Computed values

low-density non-crystalline InGaZnO4 (mass density 4.75 g/cm³), In atom (bonded to 5 O; 3.01 Å from the defect) at interstitial H (charge -1; as a hydroxyl; nearest metals Ga at 2.4 Å, In at 2.5 Å, Zn at 2.7 Å, In at 2.9 Å and In at 3.0 Å) / DFT-r2SCAN (remark: not checked against measurements; a learned potential made the glass; metals trap two of the electrons, and in HSE06 such forms are almost never as stable as charge +1; without the cell's charged background, about 0.2 eV higher per unit of positive charge; with the core hole its sign may differ) / initial-state In 1s binding-energy shift (relative to its element's mean in the defect-free film) -0.21 eV / initial-state In 1s binding-energy shift (relative to the same atom without the defect) 0.20 eV